Compound & Symmetry & System & experiment & Functional & Remark & Result \\
\hline
K$_{4}$SnO$_{4}$ (potassium orthostannate) & No. 2 & vacancy on the K sublattice (V$_{K}$), atomic position 2i: 0.26, 0.91, 0.33 & - & r2SCAN with HSE06 band edges & further charges may be stable & zero-phonon transition energy for electron capture by the q = 0 defect 2.50 eV; relaxation energy for electron capture in charge state 0 1.14 eV; ⟨ħω⟩ (e⁻ capture, initial q = 0) 43 meV; S (Huang–Rhys, lower bound) for e⁻ capture at q = 0 26.3; classical barrier height E$_{b}$ for radiationless electron capture at defect charge 0 0.41 eV; emission maximum assuming radiative electron capture by a center of charge 0 1.36 eV \\
Sn$_{2}$Ca$_{5}$As$_{6}$ & No. 55 & H in an interstitial position (H$_{i}$) & - & HSE06 & further charges may be stable & ε(1+/1-) − E$_{v}$ 0.79 eV; E$_{c}$ − ε(1+/1-) 0.01 eV \\
ordered Mg$_{0.25}$Cd$_{0.75}$S & No. 215 & (100) face, terminated by half a layer of Cd, with 2 S beneath, from the bulk band edges & - & HSE06 & - & IP 6.4 eV \\
Nb$_{4}$SiTe$_{4}$ & No. 55 & (010) face, Te-terminated, with Te and Nb beneath & - & r2SCAN+rVV10 & - & E$_{vac}$ − E$_{F}$ 5.0 eV \\
Ti$_{4}$YN$_{6}$ & No. 63 & (100) face, Ti4YN6-terminated, with Ti4YN6 beneath & - & r²SCAN & - & E$_{vac}$ − E$_{F}$ 3.3 eV \\
IrBa$_{6}$O$_{2}$ & No. 15 & (110) face, Ba-terminated, with Ba beneath & - & r2SCAN+rVV10 & - & E$_{vac}$ − E$_{F}$ 2.2 eV \\
SnPt$_{2}$O$_{6}$ & No. 12 & - & - & r2SCAN+rVV10 & - & exfoliation energy normalised by in-plane area 27.4 meV/Å^2; E$_{exf}$ per atom 78 meV per atom; exfoliation energy relative to a lower-energy bulk stacking 28.1 meV/Å^2 \\
SnCdAg$_{2}$Se$_{4}$ & No. 121 & (001) face, terminated by half a layer of Ag, with 2 Se beneath, from the bulk band edges & - & HSE06 & - & IP 5.5 eV \\
AlVO3 & P-1 & (100) surface, ending in O over O and AlV & - & r2SCAN+U & - & site-projected magnetic moment of the outermost V atoms 1.43 μ_B \\
NaYBr4 & P2/m & - & - & r2SCAN+rVV10 & - & geometric thickness of one layer (without vdW radii) 3.21 Å; interlayer d-spacing of the bulk 6.26 Å; shortest interlayer contact distance d$_{min}$ 3.85 Å \\
Zn$_{2}$GeSiN$_{4}$ & No. 4 & O substitutional on N (O$_{N}$), Wyckoff position 2a at (0.06, 0.34, 0.9), chemical potentials set by the host's decomposition phases & - & r2SCAN with HSE06 band edges & - & formation energy (charge +1, Fermi level at VBM) -1.83 eV; formation energy (charge 0, Fermi level at VBM) 2.28 eV; formation energy (charge -1, Fermi level at VBM) 7.07 eV \\
KAsF$_{6}$ (potassium hexafluoroarsenate(V)) & No. 166 & (10$\bar{1}$0) face, terminated by F (out of 3 F), with 2 F (out of 3 F) and KAs beneath, from the bulk band edges & - & HSE06 & - & conduction band minimum below the vacuum level 3.3 eV \\
Ti$_{2}$HfN$_{2}$ & No. 71 & (001) face, terminated by half a layer of Hf, with N beneath & - & r²SCAN & - & outward shift δz of outer Hf atoms with respect to mid-slab -0.21 Å \\
weberite-type CrNiNa$_{2}$F$_{7}$ & - & (010) face, terminated by Na (out of NaNiF), with 2 F beneath, from the bulk band edges & - & r2SCAN+U & - & conduction band minimum below the vacuum level 1.2 eV \\
Al1 O8 Ti1 W2 (010) & P-1 & terminated by 2 O, with AlTiO2 beneath & - & r2SCAN+U & - & average surface energy of the two slab faces 1.28 J/m2; filled surface-state level above E$_{v}$ 0.75 eV; average isotropic surface stress (positive = tensile) 1.0 N/m \\
Al$_{2}$Ga$_{2}$As$_{2}$O$_{9}$ & No. 55 & vacancy on the As sublattice (V$_{As}$) & - & r2SCAN with HSE06 band edges & further charges may be stable & emission FWHM at room temperature for electron capture in charge state -2 0.77 eV \\
CePtAl2 & Cmcm & (010) surface, ending in Ce over 2 Al & - & r²SCAN & - & outward shift δz of outer Ce atoms with respect to mid-slab -0.21 Å \\
monoclinic hafnium dioxide & - & complex of a Sn substitutional on Hf and a Sn substitutional on Hf (Sn$_{Hf}$–Sn$_{Hf}$) & - & r²SCAN & - & minimum computed energy of the pair at 4.54 Å relative to the pair at its shortest separation (total charge 0) 0.04 eV \\
WO$_{3}$ (tungstic oxide) & No. 14 & Ru in an interstitial position (Ru$_{i}$), growth conditions most conducive to defect formation & - & r2SCAN with HSE06 band edges & further charges may be stable & formation energy (charge +4, Fermi level at VBM) -7.78 eV; formation energy (charge +3, Fermi level at VBM) -5.79 eV; formation energy (charge +2, Fermi level at VBM) -3.36 eV; formation energy (charge +1, Fermi level at VBM) -0.34 eV; formation energy (charge 0, Fermi level at VBM) 2.73 eV \\
Ir$_{3}$Rh$_{3}$V$_{2}$ & No. 38 & (011) face, RhIr-terminated, with VIr beneath & - & r²SCAN & - & E$_{vac}$ − E$_{F}$ 5.1 eV \\
SnBaS$_{2}$ & No. 14 & - & - & r2SCAN+rVV10 & - & nearest-neighbour bond length d(Sn–S) 2.52 Å; nearest-neighbour bond length d(Ba–S) 3.14 Å \\
La2YMg6 & P6/mmm & (0001) surface, ending in half a plane of La2Y over 6 Mg & - & r²SCAN & - & E$_{vac}$ − E$_{F}$ 2.8 eV \\
chalcopyrite zinc germanium diarsenide & - & H in an interstitial position (H$_{i}$), growth conditions most conducive to defect formation & - & r2SCAN with HSE06 band edges & - & formation energy (charge +1, Fermi level at VBM) 1.26 eV; formation energy (charge -1, Fermi level at VBM) 2.75 eV \\
HgIn4As4Se & R3m & Li on Hg's site & - & r2SCAN+rVV10 with HSE06 band edges & - & acceptor ionization energy (0/1-) 0.03 eV; E$_{c}$ − ε(0/1-) 0.27 eV \\
YAu2Si2 & I4/mmm & (001) surface, ending in half a plane of Au over Si & - & r²SCAN & - & E$_{vac}$ − E$_{F}$ 4.4 eV \\
ZrPdF$_{6}$ & No. 148 & (01$\bar{1}$2) face, F-terminated, with 2 F beneath & - & r²SCAN & - & E$_{CBM}$ − E$_{SS}$ (lowest unoccupied surface state) 0.85 eV; average surface stress (f$_{xx}$ + f$_{yy}$)/2 (positive in tension) 0.1 N/m \\
wurtsalt ZrZnN$_{2}$ & No. 156 & Li substitutional on Zn (Li$_{Zn}$) & - & HSE06 & - & acceptor ionization energy (0/1-) 0.00 eV; E$_{c}$ − ε(0/1-) 3.21 eV \\
TlMgCe & No. 189 & (10$\bar{1}$1) face, Ce-terminated, with Mg beneath & - & r²SCAN & - & E$_{vac}$ − E$_{F}$ 2.7 eV \\
LaCN$_{2}$Cl & No. 11 & N interstitial (N$_{i}$) & - & r2SCAN with HSE06 band edges & further charges may be stable & ε(1-/3-) − E$_{v}$ 3.00 eV; E$_{c}$ − ε(1-/3-) 1.66 eV \\
Cd$_{2}$HgSeS$_{2}$ & No. 36 & F substitutional on S (F$_{S}$) & - & HSE06 & - & ε(1+/0) − E$_{v}$ 1.38 eV; donor ionization energy (1+/0) 0.01 eV \\
inverse spinel dizinc stannate & No. 74 & (101) face, terminated by half a layer of Zn, with Zn and 4 O beneath, from the bulk band edges & Zn2SnO4 (Fd-3m): electron affinity = 4.1 eV & r²SCAN & - & conduction band minimum below the vacuum level 3.6 eV \\
KGaH$_{4}$ (potassium tetrahydrogallate) & No. 62 & Si substitutional on Ga (Si$_{Ga}$) & - & r2SCAN with HSE06 band edges & - & ε(1+/1-) − E$_{v}$ 4.54 eV; E$_{c}$ − ε(1+/1-) 1.70 eV \\